Simulation summary

Within DFT (r2SCAN), La₂Zr₂O₅SeS (space group #63) is found to have a shear modulus of 51 GPa and a Young's modulus of 135 GPa.
AlF₃ (space group #2) was studied in DFT (r2SCAN), where its calculated band gap equals 9.14 eV. Measurements on AlF3 (R-3c) find a band gap of 11.0 eV (approximate value).